Computed values

[DFT (r2SCAN)] monoclinic MoCsF4 (space group P2_1/c), temperature: 300 (remark: without scattering by spins): phonon thermal conductivity κph in the direction where it is highest, from the Boltzmann equation with r2SCAN at room temperature = 0.75 W/(m·K), lattice contribution to the thermal conductivity at room temperature (directional average, single isotope per element, r2SCAN + BTE) = 0.64 W/(m·K), r2SCAN-BTE κl ∥ a at room temperature = 0.49 W/(m·K), lattice thermal conductivity along the b axis at room temperature (BTE, r2SCAN) = 0.75 W/(m·K), r2SCAN BTE lattice thermal conductivity along c at room temperature = 0.67 W/(m·K)